Computed values

compound & space group & functional & calculated direct band gap [eV] \\
\hline
InV$_{3}$O$_{9}$ & C2/c & r2SCAN+rVV10 & 3.09 \\